crystal	symmetry	functional	onset of direct absorption at 1 per μm [eV]	theoretical onset above band gap [eV]	onset of direct absorption at 10 per μm [eV]	direct absorption at 589 nm [per μm]	efficiency of an ideal solar cell 0.5 μm thick by direct absorption [%]
C6H7NS	Pc	r2SCAN+rVV10 shifted to the HSE06 gap	3.71	0.05	4.17	0.00	0.5